Computed values

hydroxylated m-HfO2(-111) slab with 2.3 singly coordinated and 2.3 bridge-bonded OH groups per nm² of surface, Si atom (bonded to O and 3 C) of intact adsorbed SiMe3(OH), coverage 0.76 per nm² by r²SCAN+rVV10 => silicon–oxygen bond length 1.68 angstrom, silicon–carbon bond length 1.86 angstrom, Δz above the uppermost heavy atom of the adsorbate-free surface 1.9 angstrom